{"formula": "rhombohedral AuScS2", "sg": "R-3m", "xc": "r2SCANh", "enthalpy of formation [eV atom⁻¹]": -1.44}
{"formula": "tetragonal TiPt5Sb", "sg": "P4/mmm", "xc": "r²SCAN", "enthalpy of formation [eV atom⁻¹]": -0.66}
{"formula": "tetragonal YIn(AsO4)2", "sg": "I-4m2", "xc": "HSE06", "calculated VBM–CBM gap [eV]": 4.50}
{"formula": "Ti4VSi3", "sg": "P-31m", "xc": "r²SCAN", "bulk modulus [GPa]": 157}
{"formula": "orthorhombic TeF4", "sg": "P212121", "case": "substitutional antimony impurity at the tellurium site", "xc": "the study of a defect (r2SCAN+rVV10, against HSE06's band edges)", "defect formation energy at mid-gap under the most favorable growth conditions [eV]": 0.30}
{"formula": "tetragonal Sr16Y7InTa8O48", "sg": "I4/m", "xc": "r²SCAN", "volume per atom [Å3/atom]": 14.1}
{"formula": "Hf6CoAl2", "sg": "P-62m", "case": "(11-20) surface", "xc": "RPBE", "hydrogen adsorption energy calculated with the RPBE functional [eV]": -1.02}
{"formula": "spinel Mg2GeO4", "case": "magnesium self-interstitial", "xc": "r2SCAN, against HSE06's band edges", "depth ΔE of the deepest defect level from the closer of Ec and Ev [eV]": 2.17}
{"formula": "orthorhombic ordered Fe7Ga0.5Al0.5", "sg": "Cmmm", "xc": "r²SCAN", "volume per atom [Å3/atom]": 11.9}
{"formula": "monoclinic Sr2Zn2As3", "sg": "C2/m", "xc": "r2SCAN+rVV10", "enthalpy of formation [eV atom⁻¹]": -0.96}
{"formula": "AgHg2AlSe4", "sg": "I-42m", "case": "interstitial H", "xc": "a hydrogen-like model (on r2SCAN+rVV10's band mass)", "remark": "a hydrogen-like estimate", "depth ΔE of the deepest defect level from the closer of Ec and Ev [eV]": 0.00, "donor depth below Ec [eV]": 0.00}
{"formula": "tetragonal CdSb2O6", "sg": "P42/mnm", "xc": "HSE06", "magnetization M [Bohr magnetons per atom]": 0.00}
{"formula": "trigonal ZnHfN2", "sg": "P3m1", "xc": "r²SCAN", "mass per unit volume [g/cm^3]": 9.37, "E_compound − E_competing phases [meV per atom]": -69, "atomisation energy per atom [eV atom⁻¹]": 5.53}
{"formula": "orthorhombic K2Zn5As4 (100) surface", "sg": "Cmcm", "xc": "RPBE", "remark": "relaxed again to a volume 11% larger than its try's", "oxygen adsorption energy calculated with the RPBE functional [eV]": 0.80, "CO adsorption energy using the revised PBE functional of Hammer, Hansen and Nørskov [eV]": -0.11, "difference in adsorption energy (O minus CO) calculated with the RPBE functional [eV]": 0.91}
{"formula": "V3MoO6", "sg": "R3", "xc": "HSE06 (on a learned potential's structures, which DFT didn't relax again where its forces were small, with any size correction from that potential's own relaxations, and in HSE06's lattice)", "copper interstitial migration energy along the most favorable pathway (HSE06) [eV]": 2.023}
{"formula": "rhombohedral SrGa2Br6", "sg": "R3", "xc": "r²SCAN", "magnetization M [Bohr magnetons per atom]": 0.00}
{"formula": "triclinic Bi12In3TiO28", "sg": "P1", "xc": "r²SCAN", "mass per unit volume [g/cm^3]": 8.68, "E_compound − E_competing phases [meV per atom]": 46, "atomisation energy per atom [eV atom⁻¹]": 4.10}
{"formula": "triclinic Mg2AlAsN4", "sg": "P1", "xc": "r²SCAN", "volume per atom [Å3/atom]": 11.5}
{"formula": "rhombohedral Bi2Ge3Se6", "sg": "R3m", "xc": "r2SCAN+rVV10", "bulk modulus [GPa]": 32}
{"formula": "tetragonal VZn2", "sg": "I4/mmm", "xc": "r²SCAN", "highest magnetic moment on any atom [μ_B]": 1.62, "saturation magnetisation μ_0M_s [T]": 0.00, "abs((N_↑ − N_↓)/(N_↑ + N_↓)) at EF [%]": 0.00, "energy change from FM to the most stable non-FM ordering [meV per magnetic atom]": -141}
{"formula": "orthorhombic Zr2Te (101) surface", "sg": "Pnma", "xc": "r²SCAN", "surface energy σ [J/m²]": 1.25}
{"formula": "rhombohedral Ce3Rh4 (21-30) surface", "sg": "R-3", "xc": "r²SCAN", "surface energy σ [J/m²]": 1.18}
{"formula": "tetragonal HgGeSb2", "sg": "I-42d", "xc": "HSE06+D3", "volume per atom [Å3/atom]": 29.9}
{"formula": "rhombohedral ZnAlAsS", "sg": "R3m", "xc": "r²SCAN", "magnetization M [Bohr magnetons per atom]": 0.00}